| formula | space group | case | method | result |
|---|---|---|---|---|
| AgCdCuGeSe4 | No. 82 | - | r2SCAN+rVV10 | rms displacement along one axis at 0 K (Ag) 0.056 Å; rms displacement along one axis at 0 K (Cu) 0.056 Å; rms displacement along one axis at 0 K (Cd) 0.049 Å; rms displacement along one axis at 0 K (Ge) 0.042 Å; rms displacement along one axis at 0 K (Se) 0.046 Å |
| Al4AsSb3 | No. 215 | Al vacancy (V(Al)) | r2SCAN+rVV10 with HSE06 band edges | zero phonon line (hole capture at charge -2) 0.82 eV; relaxation energy (hole capture at charge -2) 0.13 eV; mean phonon energy (hole capture at charge -2) 28 meV; emission peak if radiative (hole capture at charge -2) 0.69 eV; emission width at 300 K (hole capture at charge -2) 0.20 eV |
| Cu2HgO4 | No. 88 | Cu antisite on the Hg site (Cu(Hg)), in equilibrium with the phases into which the crystal would decompose | r2SCAN with HSE06 band edges | formation energy with Fermi level at valence band top (charge 0) 1.23 eV |
| Bi5La3Ti | No. 193 | - | r2SCAN+rVV10 | colour CIELAB (C*) 4 |
| LaBiOSe2 | P4/nmm | - | r2SCAN shifted to the HSE06 gap + spin-orbit coupling | onset of direct absorption at 10 per μm 1.01 eV |
| AsCuIn2S2 | No. 119 | - | HSE06 + spin-orbit coupling | undoped Seebeck coefficient (600 K) -399 μV/K; undoped Seebeck coefficient (900 K) -258 μV/K |
| CGeTiV | No. 186 | - | r2SCAN + spin-orbit coupling | magnetic anisotropy constant 0.038 MJ/m³; magnetic anisotropy energy 0.012 meV per magnetic atom |
| Mg2Pd2PtSc5 | No. 127 | - | r2SCAN | field gradient Vzz (Pt) 11.3 ×10²¹ V/m²; field gradient's asymmetry (Pt) 0.00 |